Calculations on AuSb₄ (space group P2₁/c) with r2SCAN+rVV10 yield a volume of 28.4 Å³ per atom. With r2SCAN+rVV10, we obtain for UBr2Cl2 (space group C2/m) an electron mass within layers of 5.5 m_e, an electron density of states mass of 6.3 m_e, an effective density of conduction states at 300 K of 3.9e+20 per cm³, a distance to the next conduction band of its spin of 0.08 eV, a hole mass of 16 m_e and a hole mass within layers of 11 m_e. Calculations on InMnTlF₆ (space group P3̄1c) with r2SCAN+U yield a field gradient Vzz (In) of 3.42 ×10²¹ V/m², a field gradient's asymmetry (In) of 0.00, a quadrupole coupling size (In) of 63.8 MHz, a highest NQR line (In) of 10.6 MHz, a field gradient Vzz (F) of 6.28 ×10²¹ V/m² and a field gradient's asymmetry (F) of 0.80. With r2SCAN meta-GGA, we obtain for Y2Pd5Au5 (space group C2/m) an elastic constant (C46) of -3.3 GPa. With r2SCAN meta-GGA, we obtain for Cs3PdH5 (space group P4/mbm) a mean Bader basin volume (Cs) of 39.2 Å³, a mean Bader basin volume (Pd) of 28.4 Å³ and a mean Bader basin volume (H) of 12.6 Å³. Calculations on CaIn2Bi2 (space group Cmcm) with r2SCAN+rVV10 yield an interband ε2 (0.5 eV) of 124, an interband ε2 (0.75 eV) of 73, an interband ε2 (1 eV) of 44, an interband ε2 (1.25 eV) of 28, an interband ε2 (1.5 eV) of 29 and an interband ε2 (2 eV) of 26. Calculations on ScAg5 (space group P-62m) with r2SCAN meta-GGA yield a shear modulus of 30.3 GPa, a Young's modulus of 82.5 GPa, a Poisson ratio of 0.36, a density of 9.06 g/cm³, a hydrostatic bulk modulus of 99.1 GPa and a universal anisotropy index of 0.44. Calculations on CrRh2Ir (space group Amm2) with r2SCAN meta-GGA yield a mean Bader charge (Cr) of 1.06 e, a mean Bader charge (Rh) of -0.26 e and a mean Bader charge (Ir) of -0.53 e. With r2SCAN meta-GGA, we obtain for Zn₂NaRb₇O₆ (space group P1̄) a field gradient Vzz (Na) of 1.24 ×10²¹ V/m², a field gradient's asymmetry (Na) of 0.36, a quadrupole coupling size (Na) of 3.11 MHz and a highest NQR line (Na) of 1.59 MHz. With r2SCAN meta-GGA, we obtain for GaCo₄Fe₂Si (space group R3̄m) a width of hyperbolic range of 0.00 eV and a mean interband ε2 from 800 to 2500 nm of 5.9. Calculations on RhBa₈P₃Cl₄ (space group R3̄m) with r2SCAN+rVV10 yield a calculated band gap of 1.60 eV. With r2SCAN meta-GGA, we obtain for AgMnTi₂ (space group P4/mmm) an elastic constant (C11) of 267 GPa, an elastic constant (C12) of 72.0 GPa, an elastic constant (C13) of 112 GPa, an elastic constant (C33) of 159 GPa, an elastic constant (C44) of 59.9 GPa and an elastic constant (C66) of 18.4 GPa. With r2SCAN meta-GGA, we obtain for Ta₄BC₂ (space group Cmcm) a states at Fermi level with spin-orbit coupling of 0.33 per eV per atom and a cohesive energy with spin-orbit coupling of 8.05 eV/atom. Calculations on InSc₆P₂Se₃ (space group C2/m) with r2SCAN meta-GGA yield an absorption of a small sphere in water (400 to 700 nm) of 19 μm²/μm³ and an absorption of a small sphere in water (700 to 1350 nm) of 9.2 μm²/μm³. Calculations on CoY₃La (space group C2/m) with r2SCAN meta-GGA yield a volume of 29.7 Å³ per atom. With r2SCAN meta-GGA, we obtain for AuPdBa₃ (space group Amm2) a calculated band gap with spin-orbit coupling of 0.00 eV.